Relaxed structures from a DFT study of Ru substituting for Rh at the coincidence interface of RhAl(110) with O-terminated α-quartz SiO2(0001)

They can include metastable forms and reference structures, such as a clean host or a free molecule. Learned potentials proposed many of the starting structures, and made any amorphous part.

A periodic cell (Al61O72Rh60RuSi30), relaxed in r2SCAN with the first 38 atoms held:
224
Lattice="0 8.4245 0 -14.8926 0 0 0.5693 0.2004 23.4122" pbc="T T T"
Al -10.177 3.389 0.026
Al -4.3 7.672 0.021
Rh -2.67 1.131 0.125
Al -13.15 7.569 0.123
Rh -14.691 1.071 0.217
Rh -8.863 1.084 0.192
Rh -11.723 1.167 0.22
Rh -5.828 1.233 0.186
Rh -11.788 5.259 0.218
Rh -14.634 5.407 0.199
Rh -8.808 5.444 0.193
Rh -5.75 5.397 0.224
Rh -2.781 5.425 0.198
Si -7.641 7.001 20.704
Si -2.621 7.114 20.727
Si -10.2 2.523 20.787
Si -0.187 2.791 20.788
Si -5.125 2.963 20.756
Si -12.622 6.789 20.821
O -1.437 8.027 21.31
O -3.936 3.695 21.536
O -11.61 2.44 21.59
O -14.025 6.661 21.62
O -8.972 6.839 21.62
O -6.437 7.47 21.654
O -1.427 2.673 21.831
O -6.325 2.757 21.832
O -9.073 2.814 21.922
O -14.063 3.468 21.922
O -3.625 6.866 21.979
O -11.574 7.216 22.04
Al -0.347 7.653 22.608
Al -12.498 3.417 22.828
Al -9.851 7.687 22.899
Al -3.614 3.521 23.243
Al -6.742 3.625 23.315
Al -0.682 3.595 23.274
Al -6.664 7.776 23.361
Al -1.285 1.245 2.147
Al -7.273 1.265 2.138
Al -4.251 1.274 2.085
Rh -2.765 3.347 2.118
Rh -14.688 3.369 2.132
Al -7.249 5.488 2.131
Al -1.294 5.476 2.12
Al -13.201 1.265 2.173
Al -10.223 1.255 2.176
Rh -11.704 3.351 2.187
Rh -8.713 3.379 2.161
Rh -5.753 3.376 2.159
Al -13.197 5.455 2.196
Al -10.228 5.483 2.169
Al -4.259 5.473 2.157
Rh -14.7 7.546 2.194
Rh -11.679 7.571 2.185
Rh -8.725 7.586 2.188
Rh -5.751 7.601 2.165
Rh -2.785 7.599 2.169
Al -13.196 3.369 4.222
Al -10.218 3.378 4.226
Al -7.223 3.383 4.233
Al -4.262 3.371 4.201
Al -1.275 3.37 4.188
Al -13.193 7.581 4.215
Al -7.248 7.594 4.223
Al -4.25 7.596 4.217
Al -1.294 7.58 4.231
Rh -14.684 1.262 4.261
Rh -11.7 1.27 4.288
Rh -8.724 1.292 4.282
Rh -5.749 1.276 4.259
Rh -2.774 1.281 4.258
Rh -14.69 5.477 4.278
Rh -11.7 5.486 4.285
Rh -8.718 5.484 4.279
Rh -5.749 5.497 4.271
Rh -2.771 5.473 4.256
Al -10.197 7.588 4.253
Rh -14.681 3.38 6.318
Rh -11.696 3.39 6.339
Rh -8.722 3.397 6.345
Rh -2.773 3.374 6.304
Rh -14.675 7.591 6.327
Rh -11.702 7.599 6.341
Rh -5.755 7.599 6.337
Rh -2.773 7.592 6.334
Al -13.184 1.272 6.377
Al -10.202 1.281 6.399
Al -7.228 1.281 6.391
Al -4.272 1.275 6.37
Al -1.278 1.268 6.365
Rh -5.742 3.39 6.35
Al -13.188 5.489 6.385
Al -10.206 5.492 6.391
Al -7.231 5.496 6.397
Al -4.256 5.485 6.379
Al -1.287 5.485 6.378
Rh -8.713 7.605 6.352
Rh -14.648 1.264 8.427
Rh -11.686 1.294 8.437
Rh -2.779 1.274 8.404
Al -13.19 3.39 8.426
Al -7.247 3.388 8.44
Al -1.273 3.367 8.394
Rh -14.672 5.504 8.426
Rh -8.714 5.518 8.449
Rh -2.775 5.476 8.413
Al -10.226 7.606 8.442
Al -4.317 7.586 8.437
Al -1.227 7.615 8.442
Rh -8.711 1.28 8.455
Rh -5.746 1.27 8.461
Al -10.201 3.392 8.478
Al -4.242 3.389 8.465
Rh -11.695 5.484 8.453
Rh -5.75 5.501 8.478
Al -13.192 7.596 8.472
Al -7.212 7.617 8.521
Rh 0.166 3.418 10.344
Rh -2.752 7.494 10.349
Rh -11.741 3.301 10.398
Rh -5.717 3.317 10.419
Rh -8.697 3.354 10.398
Ru -2.695 3.378 10.439
Rh -11.727 7.567 10.392
Rh -8.771 7.554 10.404
Rh 0.214 7.469 10.497
Rh -5.698 7.601 10.554
Al -4.117 1.221 10.7
Al -13.271 1.262 10.724
Al -10.238 1.33 10.694
Rh -1.345 1.259 10.665
Al -7.257 5.575 10.666
Al -1.289 5.442 10.787
Al -13.182 5.464 10.76
Al -10.174 5.481 10.764
Al -7.182 1.274 10.918
Al -4.242 5.502 10.879
O -9.834 0.33 12.126
O -12.624 4.499 12.179
O -7.132 4.682 12.213
O -13.336 1.507 12.454
O -10.364 5.69 12.504
Al -1.76 7.518 12.548
O -4.125 1.405 12.556
O -7.567 1.456 12.647
Al -4.127 3.238 12.631
O -4.623 5.094 12.695
O -1.397 5.711 12.669
O -5.497 7.586 12.813
O -0.184 8.039 12.998
Si -8.759 0.605 13.33
O -2.522 3.392 13.259
Si -11.468 4.831 13.295
Si -6.095 4.842 13.422
Si -4.534 0.164 13.534
Si -13.933 0.583 13.608
Si -1.656 4.602 13.839
O -10.73 3.523 13.907
O -8.167 7.652 13.94
O -5.48 3.34 13.998
O -3.011 7.812 13.973
O -12.74 8.113 14.249
O -0.285 4.006 14.441
O -12.205 5.552 14.542
O -9.545 1.309 14.562
O -6.797 5.522 14.693
O 0.259 1.418 14.804
O -4.958 0.931 14.906
O -2.43 5.432 15.009
Si -10.304 2.599 15.151
Si -7.736 6.775 15.204
Si -12.646 6.894 15.298
Si -5.388 2.41 15.391
Si -2.82 6.929 15.429
Si -0.204 2.778 15.503
O -11.644 2.237 15.985
O -6.835 2.407 16.035
O -9.085 6.337 15.989
O -14.093 6.713 16.003
O -1.674 2.568 16.141
O -4.248 6.939 16.118
O -9.288 3.304 16.211
O -4.257 3.064 16.334
O -6.808 7.552 16.279
O -1.659 7.589 16.32
O -11.566 7.207 16.448
O -14.048 3.171 16.654
Si -7.939 3.019 17.048
Si -10.109 6.971 17.079
Si -0.276 7.188 17.099
Si -5.458 7.339 17.13
Si -12.565 2.82 17.174
Si -2.863 2.922 17.167
O -9.613 8.414 17.597
O -7.407 4.41 17.651
O -11.97 4.183 17.79
O -5.138 0.313 17.863
O 0.231 8.472 17.94
O -2.543 4.297 17.953
O -0.529 5.964 18.11
O -2.978 1.731 18.243
O -5.563 6.142 18.196
O -12.644 1.709 18.34
O -8.119 1.985 18.268
O -10.207 6.002 18.375
Si -8.864 0.68 18.844
Si -6.465 4.968 18.839
Si -13.646 0.667 19.041
Si -4.039 0.754 18.973
Si -11.123 4.834 18.995
Si -1.432 4.929 18.952
O -5.543 3.787 19.419
O -0.469 3.765 19.541
O -3.294 7.842 19.454
O -7.825 8.069 19.495
O -10.203 3.728 19.706
O -12.734 7.936 19.701
O -9.906 1.14 20.001
O -7.359 5.555 20.037
O -12.141 5.426 20.12
O 0.422 1.422 20.21
O -4.711 1.484 20.228
O -2.116 5.675 20.192

A periodic cell (Al61O72Rh60RuSi30), relaxed in r2SCAN with the first 38 atoms held:
224
Lattice="0 8.4245 0 -14.8926 0 0 0.5693 0.2004 23.4122" pbc="T T T"
Al -10.177 3.389 0.026
Al -4.3 7.672 0.021
Rh -2.67 1.131 0.125
Al -13.15 7.569 0.123
Rh -14.691 1.071 0.217
Rh -8.863 1.084 0.192
Rh -11.723 1.167 0.22
Rh -5.828 1.233 0.186
Rh -11.788 5.259 0.218
Rh -14.634 5.407 0.199
Rh -8.808 5.444 0.193
Rh -5.75 5.397 0.224
Rh -2.781 5.425 0.198
Si -7.641 7.001 20.704
Si -2.621 7.114 20.727
Si -10.2 2.523 20.787
Si -0.187 2.791 20.788
Si -5.125 2.963 20.756
Si -12.622 6.789 20.821
O -1.437 8.027 21.31
O -3.936 3.695 21.536
O -11.61 2.44 21.59
O -14.025 6.661 21.62
O -8.972 6.839 21.62
O -6.437 7.47 21.654
O -1.427 2.673 21.831
O -6.325 2.757 21.832
O -9.073 2.814 21.922
O -14.063 3.468 21.922
O -3.625 6.866 21.979
O -11.574 7.216 22.04
Al -0.347 7.653 22.608
Al -12.498 3.417 22.828
Al -9.851 7.687 22.899
Al -3.614 3.521 23.243
Al -6.742 3.625 23.315
Al -0.682 3.595 23.274
Al -6.664 7.776 23.361
Al -1.287 1.238 2.146
Al -7.278 1.259 2.138
Al -4.256 1.267 2.084
Rh -2.77 3.339 2.112
Rh -14.691 3.364 2.13
Al -7.254 5.482 2.132
Al -1.296 5.47 2.119
Al -10.226 1.249 2.177
Al -13.203 1.259 2.173
Rh -11.708 3.345 2.187
Rh -8.719 3.374 2.159
Rh -5.758 3.37 2.157
Al -13.197 5.449 2.198
Al -10.231 5.476 2.172
Al -4.265 5.467 2.156
Rh -14.703 7.54 2.192
Rh -11.682 7.565 2.185
Rh -8.731 7.579 2.185
Rh -5.757 7.595 2.162
Rh -2.79 7.594 2.165
Al -13.2 3.36 4.222
Al -10.224 3.368 4.228
Al -7.234 3.373 4.23
Al -4.269 3.364 4.198
Al -1.282 3.361 4.185
Rh -2.778 5.461 4.244
Al -13.197 7.571 4.215
Al -7.256 7.585 4.223
Al -4.259 7.586 4.211
Al -1.299 7.57 4.225
Rh -14.689 1.253 4.258
Rh -11.708 1.261 4.288
Rh -8.731 1.281 4.275
Rh -5.755 1.268 4.255
Rh -2.782 1.273 4.251
Rh -14.696 5.467 4.275
Rh -11.703 5.476 4.29
Rh -8.726 5.475 4.277
Rh -5.76 5.488 4.272
Al -10.203 7.578 4.255
Rh -14.69 3.364 6.313
Rh -11.709 3.376 6.342
Rh -8.734 3.371 6.336
Rh -5.756 3.38 6.339
Rh -2.781 3.365 6.3
Rh -14.683 7.578 6.323
Rh -11.715 7.584 6.344
Rh -8.722 7.602 6.343
Rh -5.763 7.589 6.332
Rh -2.784 7.577 6.311
Al -13.191 1.257 6.38
Al -10.211 1.267 6.401
Al -7.241 1.267 6.391
Al -4.282 1.263 6.366
Al -1.288 1.253 6.354
Al -13.199 5.475 6.387
Al -10.203 5.478 6.414
Al -7.256 5.486 6.417
Al -4.266 5.475 6.369
Al -1.296 5.472 6.37
Rh -14.671 1.244 8.426
Rh -2.775 1.229 8.386
Rh -11.699 1.276 8.438
Al -1.288 3.342 8.377
Al -13.209 3.368 8.428
Al -7.269 3.39 8.441
Al -4.274 3.363 8.428
Rh -2.785 5.474 8.396
Rh 0.201 5.479 8.427
Al -10.225 7.574 8.447
Al -4.324 7.579 8.434
Al -1.238 7.587 8.429
Rh -8.725 1.262 8.458
Rh -5.76 1.257 8.456
Al -10.206 3.387 8.487
Rh -11.728 5.466 8.463
Ru -8.727 5.502 8.471
Rh -5.737 5.493 8.479
Al -13.209 7.577 8.474
Al -7.235 7.588 8.524
Rh 0.12 3.399 10.343
Rh -2.747 7.477 10.349
Rh -11.774 3.273 10.403
Rh -8.708 3.308 10.418
Rh -5.743 3.292 10.413
Rh -2.799 3.423 10.361
Rh -11.744 7.553 10.396
Rh -8.783 7.568 10.431
Rh 0.18 7.441 10.496
Al -7.267 5.566 10.636
Rh -5.695 7.602 10.555
Al -13.299 1.229 10.715
Al -4.094 1.223 10.692
Rh -1.356 1.25 10.675
Al -10.266 1.31 10.695
Al -10.176 5.453 10.726
Al -13.207 5.443 10.759
Al -1.327 5.395 10.825
Al -7.176 1.248 10.919
Al -4.257 5.504 10.861
O -9.844 0.332 12.137
O -12.629 4.484 12.174
O -7.086 4.659 12.172
O -13.412 1.497 12.438
O -4.091 1.415 12.542
O -10.366 5.671 12.467
O -7.574 1.466 12.64
Al -4.005 3.249 12.646
Al -1.775 7.463 12.561
O -4.588 5.086 12.672
O -1.439 5.644 12.698
O -5.47 7.602 12.8
O -0.207 7.995 13.025
Si -8.758 0.609 13.33
Si -11.468 4.828 13.282
Si -6.063 4.82 13.396
Si -4.51 0.18 13.527
Si -13.967 0.568 13.612
O -2.557 3.366 13.557
O -10.731 3.526 13.911
Si -1.638 4.598 13.945
O -8.157 7.655 13.929
O -5.455 3.338 13.981
O -2.999 7.82 13.985
O -12.747 8.124 14.241
O -0.239 4.017 14.497
O -12.202 5.567 14.519
O -9.535 1.312 14.566
O -6.781 5.522 14.651
O 0.24 1.408 14.811
O -4.938 0.941 14.898
O -2.332 5.506 15.101
Si -10.291 2.603 15.153
Si -7.715 6.768 15.185
Si -12.641 6.904 15.289
Si -5.364 2.424 15.38
Si -0.186 2.767 15.535
Si -2.785 6.992 15.469
O -11.621 2.229 15.998
O -6.814 2.418 16.023
O -9.063 6.335 15.979
O -14.083 6.725 16.008
O -4.216 6.971 16.148
O -1.642 2.569 16.201
O -9.269 3.312 16.202
O -4.243 3.071 16.339
O -6.785 7.542 16.259
O -11.546 7.208 16.429
O -1.635 7.682 16.353
O -14.022 3.133 16.685
Si -7.921 3.022 17.039
Si -10.091 6.971 17.066
Si -0.259 7.216 17.107
Si -5.45 7.346 17.136
Si -12.533 2.814 17.191
Si -2.858 2.928 17.187
O -7.398 4.413 17.647
O -9.599 8.415 17.587
O -11.946 4.192 17.783
O -5.155 0.321 17.879
O 0.277 8.488 17.945
O -2.55 4.305 17.975
O -0.537 5.985 18.107
O -5.558 6.145 18.198
O -2.99 1.737 18.262
O -8.106 1.985 18.257
O -12.595 1.721 18.376
O -10.193 6.009 18.369
Si -8.856 0.683 18.837
Si -6.46 4.97 18.839
Si -4.048 0.755 18.983
Si -11.11 4.843 18.994
Si -1.427 4.938 18.954
Si -13.615 0.682 19.054
O -5.541 3.786 19.419
O -0.462 3.773 19.543
O -3.299 7.84 19.456
O -7.824 8.07 19.495
O -10.197 3.736 19.713
O -12.714 7.944 19.714
O -9.899 1.146 19.993
O -7.355 5.555 20.037
O -12.138 5.431 20.113
O 0.432 1.426 20.214
O -4.715 1.478 20.244
O -2.105 5.677 20.202

A periodic cell (Al61O72Rh60RuSi30), relaxed in r2SCAN with the first 38 atoms held:
224
Lattice="0 8.4245 0 -14.8926 0 0 0.5693 0.2004 23.4122" pbc="T T T"
Al -10.177 3.389 0.026
Al -4.3 7.672 0.021
Rh -2.67 1.131 0.125
Al -13.15 7.569 0.123
Rh -14.691 1.071 0.217
Rh -8.863 1.084 0.192
Rh -11.723 1.167 0.22
Rh -5.828 1.233 0.186
Rh -11.788 5.259 0.218
Rh -14.634 5.407 0.199
Rh -8.808 5.444 0.193
Rh -5.75 5.397 0.224
Rh -2.781 5.425 0.198
Si -7.641 7.001 20.704
Si -2.621 7.114 20.727
Si -10.2 2.523 20.787
Si -0.187 2.791 20.788
Si -5.125 2.963 20.756
Si -12.622 6.789 20.821
O -1.437 8.027 21.31
O -3.936 3.695 21.536
O -11.61 2.44 21.59
O -14.025 6.661 21.62
O -8.972 6.839 21.62
O -6.437 7.47 21.654
O -1.427 2.673 21.831
O -6.325 2.757 21.832
O -9.073 2.814 21.922
O -14.063 3.468 21.922
O -3.625 6.866 21.979
O -11.574 7.216 22.04
Al -0.347 7.653 22.608
Al -12.498 3.417 22.828
Al -9.851 7.687 22.899
Al -3.614 3.521 23.243
Al -6.742 3.625 23.315
Al -0.682 3.595 23.274
Al -6.664 7.776 23.361
Al -1.286 1.239 2.146
Al -7.277 1.26 2.138
Al -4.255 1.268 2.084
Rh -2.768 3.339 2.112
Rh -14.69 3.364 2.13
Al -7.253 5.483 2.133
Al -1.297 5.47 2.12
Al -10.226 1.249 2.177
Al -13.203 1.26 2.172
Rh -11.706 3.346 2.186
Rh -8.718 3.375 2.16
Rh -5.757 3.37 2.155
Al -13.198 5.45 2.196
Al -10.229 5.478 2.172
Al -4.262 5.467 2.156
Rh -14.703 7.54 2.191
Rh -11.682 7.566 2.185
Rh -8.729 7.581 2.187
Rh -5.755 7.596 2.16
Rh -2.788 7.594 2.165
Rh -5.755 1.267 4.25
Rh -2.779 1.273 4.249
Al -13.199 3.36 4.221
Al -10.223 3.371 4.228
Al -7.231 3.375 4.229
Al -4.267 3.363 4.197
Al -1.281 3.363 4.184
Rh -2.778 5.462 4.248
Al -13.197 7.573 4.213
Al -7.252 7.586 4.224
Al -4.258 7.586 4.212
Al -1.299 7.57 4.226
Rh -14.688 1.254 4.257
Rh -11.705 1.262 4.289
Rh -8.731 1.284 4.28
Rh -14.694 5.468 4.275
Rh -11.705 5.478 4.286
Rh -8.722 5.477 4.283
Rh -5.755 5.489 4.263
Al -10.201 7.579 4.254
Rh -14.686 3.366 6.312
Rh -11.705 3.378 6.341
Rh -8.734 3.385 6.344
Rh -5.755 3.372 6.325
Rh -2.776 3.365 6.298
Rh -14.678 7.579 6.322
Rh -11.711 7.587 6.343
Rh -5.764 7.594 6.324
Rh -2.779 7.578 6.311
Al -13.191 1.26 6.378
Al -10.209 1.271 6.402
Al -7.234 1.269 6.39
Al -4.28 1.262 6.364
Al -1.288 1.254 6.355
Al -13.196 5.477 6.387
Al -10.214 5.481 6.394
Al -7.228 5.487 6.415
Al -4.275 5.476 6.387
Al -1.293 5.473 6.37
Rh -8.724 7.597 6.351
Rh -14.667 1.245 8.424
Rh -2.777 1.229 8.385
Rh -11.701 1.28 8.439
Al -1.286 3.342 8.376
Al -13.208 3.373 8.428
Al -7.248 3.392 8.436
Al -4.277 3.377 8.422
Rh -14.681 5.482 8.427
Rh -2.767 5.475 8.4
Al -10.236 7.594 8.442
Al -4.332 7.567 8.436
Al -1.236 7.59 8.428
Rh -8.718 1.267 8.456
Rh -5.751 1.259 8.452
Al -10.213 3.378 8.482
Rh -11.709 5.469 8.459
Rh -8.74 5.507 8.453
Ru -5.749 5.487 8.491
Al -13.207 7.577 8.474
Al -7.207 7.592 8.522
Rh 0.124 3.401 10.342
Rh -2.745 7.477 10.348
Rh -11.768 3.28 10.402
Rh -8.71 3.334 10.399
Rh -5.735 3.262 10.416
Rh -2.795 3.42 10.359
Rh -11.741 7.55 10.394
Rh -8.786 7.54 10.405
Rh 0.181 7.444 10.496
Al -7.245 5.563 10.64
Rh -5.698 7.619 10.569
Al -13.296 1.233 10.717
Al -4.085 1.216 10.698
Al -10.252 1.315 10.692
Rh -1.354 1.251 10.667
Al -13.204 5.447 10.763
Al -1.329 5.397 10.822
Al -10.183 5.46 10.761
Al -4.28 5.501 10.83
Al -7.202 1.25 10.913
O -9.845 0.314 12.123
O -12.636 4.484 12.179
O -7.111 4.659 12.182
O -13.391 1.492 12.442
O -4.075 1.42 12.548
O -10.372 5.665 12.501
O -7.585 1.455 12.639
Al -4.007 3.254 12.643
Al -1.776 7.463 12.561
O -4.605 5.082 12.65
O -1.434 5.647 12.697
O -5.469 7.616 12.81
O -0.206 8.003 13.01
Si -8.765 0.592 13.324
Si -11.481 4.816 13.297
Si -6.073 4.815 13.392
Si -4.504 0.188 13.534
Si -13.96 0.564 13.609
O -2.561 3.378 13.556
O -10.751 3.505 13.914
Si -1.634 4.602 13.945
O -8.162 7.64 13.924
O -5.454 3.338 13.979
O -2.994 7.822 13.987
O -12.75 8.108 14.238
O -0.237 4.013 14.492
O -12.215 5.548 14.537
O -9.548 1.293 14.559
O -6.776 5.518 14.656
O 0.245 1.404 14.808
O -4.926 0.948 14.907
O -2.322 5.512 15.102
Si -10.296 2.586 15.152
Si -7.715 6.763 15.183
Si -12.645 6.894 15.295
Si -5.358 2.43 15.382
Si -0.183 2.764 15.532
Si -2.783 6.995 15.472
O -11.618 2.214 16.009
O -6.808 2.42 16.026
O -9.061 6.332 15.983
O -14.088 6.726 16.014
O -4.215 6.971 16.148
O -1.639 2.568 16.199
O -9.266 3.3 16.191
O -4.239 3.082 16.338
O -6.785 7.545 16.254
O -11.546 7.204 16.428
O -1.638 7.687 16.36
O -14.018 3.131 16.681
Si -7.921 3.018 17.036
Si -10.09 6.968 17.066
Si -0.261 7.22 17.113
Si -5.451 7.345 17.134
Si -12.531 2.812 17.194
Si -2.855 2.929 17.185
O -7.405 4.411 17.649
O -9.601 8.413 17.587
O -11.944 4.192 17.781
O -5.156 0.318 17.881
O 0.277 8.493 17.948
O -2.544 4.305 17.975
O -0.537 5.99 18.115
O -5.563 6.142 18.193
O -2.992 1.737 18.258
O -8.107 1.982 18.254
O -12.597 1.727 18.386
O -10.192 6.009 18.371
Si -8.857 0.682 18.836
Si -6.463 4.968 18.838
Si -4.048 0.754 18.982
Si -11.11 4.843 18.994
Si -1.425 4.939 18.957
Si -13.615 0.683 19.059
O -5.543 3.785 19.419
O -0.46 3.773 19.543
O -3.298 7.84 19.456
O -7.824 8.069 19.495
O -10.198 3.736 19.713
O -12.714 7.945 19.714
O -9.899 1.146 19.993
O -7.355 5.555 20.038
O -12.138 5.431 20.112
O 0.43 1.424 20.22
O -4.714 1.478 20.243
O -2.106 5.675 20.204

A periodic cell (Al61O72Rh60RuSi30), relaxed in r2SCAN with the first 38 atoms held:
224
Lattice="0 8.4245 0 -14.8926 0 0 0.5693 0.2004 23.4122" pbc="T T T"
Al -10.177 3.389 0.026
Al -4.3 7.672 0.021
Rh -2.67 1.131 0.125
Al -13.15 7.569 0.123
Rh -14.691 1.071 0.217
Rh -8.863 1.084 0.192
Rh -11.723 1.167 0.22
Rh -5.828 1.233 0.186
Rh -11.788 5.259 0.218
Rh -14.634 5.407 0.199
Rh -8.808 5.444 0.193
Rh -5.75 5.397 0.224
Rh -2.781 5.425 0.198
Si -7.641 7.001 20.704
Si -2.621 7.114 20.727
Si -10.2 2.523 20.787
Si -0.187 2.791 20.788
Si -5.125 2.963 20.756
Si -12.622 6.789 20.821
O -1.437 8.027 21.31
O -3.936 3.695 21.536
O -11.61 2.44 21.59
O -14.025 6.661 21.62
O -8.972 6.839 21.62
O -6.437 7.47 21.654
O -1.427 2.673 21.831
O -6.325 2.757 21.832
O -9.073 2.814 21.922
O -14.063 3.468 21.922
O -3.625 6.866 21.979
O -11.574 7.216 22.04
Al -0.347 7.653 22.608
Al -12.498 3.417 22.828
Al -9.851 7.687 22.899
Al -3.614 3.521 23.243
Al -6.742 3.625 23.315
Al -0.682 3.595 23.274
Al -6.664 7.776 23.361
Al -1.286 1.239 2.146
Al -7.277 1.261 2.138
Al -4.255 1.269 2.084
Rh -2.768 3.34 2.112
Rh -14.691 3.365 2.131
Al -7.255 5.484 2.133
Al -1.294 5.471 2.12
Al -13.203 1.26 2.173
Al -10.227 1.25 2.177
Rh -11.707 3.346 2.186
Rh -8.718 3.375 2.161
Rh -5.757 3.372 2.157
Al -13.198 5.45 2.197
Al -10.232 5.478 2.171
Al -4.262 5.469 2.155
Rh -14.702 7.541 2.192
Rh -11.682 7.566 2.184
Rh -8.731 7.581 2.187
Rh -5.756 7.597 2.162
Rh -2.788 7.596 2.164
Al -13.199 3.361 4.222
Al -10.226 3.371 4.228
Al -7.233 3.377 4.229
Al -4.267 3.365 4.197
Al -1.28 3.364 4.185
Rh -2.776 5.463 4.244
Al -13.196 7.573 4.216
Al -7.255 7.587 4.223
Al -4.257 7.589 4.21
Al -1.297 7.57 4.225
Rh -14.689 1.254 4.256
Rh -11.706 1.261 4.285
Rh -8.73 1.285 4.281
Rh -5.755 1.27 4.255
Rh -2.78 1.275 4.25
Rh -14.692 5.469 4.279
Rh -11.706 5.478 4.285
Rh -8.728 5.478 4.284
Rh -5.756 5.491 4.267
Al -10.204 7.58 4.256
Rh -14.691 3.366 6.312
Rh -11.705 3.371 6.332
Rh -8.729 3.386 6.344
Rh -5.755 3.382 6.339
Rh -2.781 3.368 6.3
Rh -14.684 7.581 6.322
Rh -11.712 7.594 6.338
Rh -5.762 7.592 6.332
Rh -2.784 7.579 6.311
Al -13.189 1.26 6.378
Al -10.215 1.27 6.401
Al -7.239 1.271 6.39
Al -4.278 1.266 6.364
Al -1.286 1.256 6.354
Al -13.186 5.477 6.408
Al -10.228 5.48 6.415
Al -7.241 5.489 6.395
Al -4.264 5.478 6.368
Al -1.294 5.474 6.371
Rh -8.719 7.597 6.352
Rh -14.666 1.246 8.424
Rh -2.774 1.231 8.385
Rh -11.702 1.28 8.44
Al -1.285 3.343 8.379
Al -13.201 3.385 8.428
Al -7.257 3.377 8.438
Al -4.27 3.369 8.427
Rh -2.79 5.477 8.397
Rh 0.188 5.482 8.431
Al -10.247 7.58 8.446
Al -4.321 7.579 8.434
Al -1.235 7.592 8.428
Rh -8.726 1.268 8.454
Rh -5.752 1.262 8.457
Al -10.227 3.389 8.482
Ru -11.709 5.469 8.482
Rh -8.706 5.508 8.453
Rh -5.752 5.495 8.474
Al -13.198 7.566 8.476
Al -7.22 7.609 8.519
Rh 0.123 3.399 10.346
Rh -2.745 7.478 10.349
Rh -11.775 3.256 10.417
Rh -8.71 3.337 10.396
Rh -5.74 3.302 10.411
Rh -2.799 3.426 10.363
Rh -8.778 7.542 10.406
Rh -11.742 7.582 10.415
Rh 0.179 7.444 10.498
Rh -5.696 7.599 10.551
Al -13.316 1.228 10.717
Al -4.091 1.224 10.692
Al -10.235 1.313 10.686
Rh -1.352 1.251 10.67
Al -13.186 5.449 10.737
Al -10.201 5.463 10.733
Al -7.26 5.567 10.658
Al -1.323 5.397 10.821
Al -7.181 1.264 10.912
Al -4.255 5.508 10.868
O -9.83 0.315 12.121
O -12.641 4.49 12.17
O -7.09 4.651 12.186
O -13.405 1.494 12.442
O -4.092 1.413 12.542
O -10.37 5.659 12.479
O -7.566 1.45 12.638
Al -4.005 3.246 12.647
Al -1.773 7.461 12.562
O -4.589 5.083 12.677
O -1.437 5.642 12.696
O -5.469 7.6 12.799
O -0.204 7.993 13.024
Si -8.752 0.594 13.323
Si -11.481 4.82 13.284
Si -6.062 4.814 13.405
Si -4.51 0.177 13.527
Si -13.964 0.564 13.613
O -2.555 3.365 13.556
O -10.754 3.51 13.909
Si -1.636 4.596 13.944
O -8.156 7.642 13.929
O -5.451 3.331 13.985
O -2.998 7.817 13.984
O -12.745 8.118 14.242
O -0.237 4.014 14.495
O -12.209 5.559 14.524
O -9.538 1.302 14.551
O -6.777 5.515 14.662
O 0.242 1.404 14.812
O -4.934 0.936 14.9
Si -10.292 2.592 15.146
O -2.328 5.505 15.099
Si -7.714 6.763 15.189
Si -12.643 6.898 15.291
Si -5.358 2.418 15.383
Si -0.181 2.765 15.534
Si -2.784 6.989 15.469
O -11.61 2.214 16.007
O -6.807 2.413 16.028
O -9.062 6.332 15.984
O -14.086 6.725 16.01
O -4.216 6.966 16.147
O -1.635 2.568 16.206
O -9.262 3.307 16.184
O -4.237 3.067 16.339
O -6.785 7.543 16.26
O -11.547 7.201 16.43
O -1.638 7.681 16.355
O -14.012 3.133 16.679
Si -7.921 3.019 17.034
Si -10.091 6.968 17.068
Si -0.26 7.217 17.109
Si -5.449 7.344 17.135
Si -12.526 2.811 17.192
Si -2.853 2.927 17.189
O -7.4 4.411 17.646
O -9.601 8.413 17.587
O -11.939 4.189 17.78
O -5.151 0.32 17.877
O 0.277 8.49 17.945
O -2.548 4.305 17.975
O -0.537 5.988 18.111
O -5.56 6.143 18.197
O -2.986 1.737 18.265
O -8.112 1.985 18.253
O -12.596 1.723 18.382
O -10.192 6.009 18.373
Si -8.858 0.683 18.836
Si -6.462 4.969 18.837
Si -4.046 0.755 18.983
Si -11.109 4.843 18.995
Si -1.426 4.939 18.956
Si -13.616 0.682 19.055
O -5.543 3.785 19.419
O -0.462 3.773 19.543
O -3.299 7.839 19.456
O -7.824 8.071 19.496
O -10.196 3.737 19.715
O -12.715 7.944 19.714
O -9.9 1.146 19.993
O -7.357 5.555 20.036
O -12.139 5.431 20.112
O 0.43 1.425 20.216
O -4.716 1.478 20.242
O -2.105 5.676 20.203
